Calculated properties

Q: What does r²SCAN give for Be3Ni2Zr [Cmmm] (partner: Mg(0001))?
A: The work of adhesion W_ad on Mg(0001) (r2SCAN) is 2.49 J/m² and the ratio of work of adhesion to work of cohesion for the interface with Mg(0001) (DFT-r2SCAN) is 2.04.